NEt3 adsorbed on bare Mo(110), adsorbed without dissociation, 0.89/nm² | r2SCAN+rVV10 | shortest bond from adsorbate N to surface Mo: 2.50 Å | largest change in C-N bond length on adsorption: 0.034 Å | largest change in C-H bond length on adsorption: 0.019 Å